## RuIrNiCu in Pmm2, -0.5% uniaxial strain along [100]
PBE results
longest distance from Ni to its first shell of neighbours: 2.684 Å

## Ni2GeSi in P21, -1.6% biaxial strain in the (001) plane
PBEsol results
longest distance from Ni to its first shell of neighbours: 2.956 Å
strain normal to the (001) plane: 2.672 %

## CoFe<sub>2</sub>Ni<sub>4</sub>Pd in Pmmm, uniaxial strain ε = -1.5% along [010]
PBEsol results
longest distance from Ni to its first shell of neighbours: 2.549 Å
mean transverse strain: 0.535 %

## In<sub>2</sub>Ni<sub>3</sub>Sb<sub>2</sub> in Cm, biaxially strained by +3% in the (010) plane
PBE results
longest distance from Ni to its first shell of neighbours: 3.123 Å
strain normal to the (010) plane: -3.018 %

## Al<sub>8</sub>Cu<sub>2</sub>IrNi<sub>5</sub> in Cmmm
PBEsol results
longest distance from Ni to its first shell of neighbours: 2.523 Å

## PdNi7 in Pmmm
PBE results
longest distance from Ni to its first shell of neighbours: 2.857 Å

## Ni4Al2BiSb in Pm, -0.5% uniaxial strain along [001]
LDA results
longest distance from Ni to its first shell of neighbours: 3.072 Å
mean transverse strain: 0.192 %

## NiPd<sub>4</sub>Pt<sub>3</sub>Si<sub>8</sub> in Pm, at 3 GPa
LDA results
longest distance from Ni to its first shell of neighbours: 2.455 Å
change in volume: -1.514 %

## Ni3Cu3Sn2 in Pm, at 3 GPa
PBE results
longest distance from Ni to its first shell of neighbours: 2.847 Å
change in volume: -2.072 %

## ordered NiGe<sub>0.25</sub>Si<sub>0.75</sub> in Pm, biaxially strained by +3% in the (001) plane
PBE results
longest distance from Ni to its first shell of neighbours: 2.910 Å
strain normal to the (001) plane: -2.926 %

## PtNi3Si4 in Pmc21
PBE results
longest distance from Ni to its first shell of neighbours: 2.816 Å

## FeNiB2 in Pmn21, +1% biaxial strain in the (001) plane
PBEsol results
longest distance from Ni to its first shell of neighbours: 2.195 Å
strain normal to the (001) plane: -0.786 %

## GeNi<sub>2</sub>Pd<sub>2</sub>Si<sub>3</sub> in Pm, biaxially strained by +3% in the (001) plane
PBEsol results
longest distance from Ni to its first shell of neighbours: 2.933 Å
strain normal to the (001) plane: -3.392 %

## B<sub>4</sub>Fe<sub>3</sub>Ni in Imm2, biaxially strained by +1.2% in the (010) plane
PBEsol results
longest distance from Ni to its first shell of neighbours: 2.181 Å
strain normal to the (010) plane: -1.195 %

## CoPtNi in Imm2, +1.5% uniaxial strain along [100]
PBEsol results
longest distance from Ni to its first shell of neighbours: 2.661 Å
mean transverse strain: -0.429 %

## Hg<sub>3</sub>Ni<sub>4</sub>Sn<sub>3</sub> in P2/m, biaxially strained by +0.75% in the (001) plane
PBE results
longest distance from Ni to its first shell of neighbours: 3.009 Å
strain normal to the (001) plane: -0.836 %